r2SCAN meta-GGA run on L12 ScAl3 finished: ρ = 3.06 g cm⁻³, energy above the lowest-energy combination of other phases = -83 meV per atom, energy of cohesion = 4.18 eV per atom, Fermi-level density of states = 0.30 per eV per atom [measured: density 3.032 g/cm³ (X-ray density)]
r2SCAN meta-GGA run on A15 V3Co finished: ρ = 7.15 g cm⁻³, energy above the lowest-energy combination of other phases = -52 meV per atom, energy of cohesion = 4.85 eV per atom, Fermi-level density of states = 0.50 per eV per atom
HSE06 hybrid DFT run on perovskite TbCrO3 finished: ρ = 7.86 g cm⁻³, energy above the lowest-energy combination of other phases = -64 meV per atom
r2SCAN meta-GGA run on Bi15Mg32NbO72 [P3] finished: ρ = 6.24 g cm⁻³, energy above the lowest-energy combination of other phases = 1 meV per atom, energy of cohesion = 4.60 eV per atom
r2SCAN meta-GGA run on Gd3Ni6Si2 [Im-3m] finished: ρ = 8.69 g cm⁻³, energy above the lowest-energy combination of other phases = -2 meV per atom, energy of cohesion = 5.05 eV per atom, Fermi-level density of states = 0.27 per eV per atom
r2SCAN+rVV10 run on Y3CoO6 [#36] finished: ρ = 5.34 g cm⁻³, energy above the lowest-energy combination of other phases = 52 meV per atom, energy of cohesion = 6.76 eV per atom
r2SCAN meta-GGA run on YSb3Te6 [#160] finished: ρ = 5.90 g cm⁻³, energy above the lowest-energy combination of other phases = 15 meV per atom, energy of cohesion = 3.04 eV per atom
r2SCAN meta-GGA run on A15 Nb3Ir finished: ρ = 11.46 g cm⁻³, energy above the lowest-energy combination of other phases = -115 meV per atom, energy of cohesion = 7.07 eV per atom, Fermi-level density of states = 0.54 per eV per atom [measured: density 11.52 g/cm³]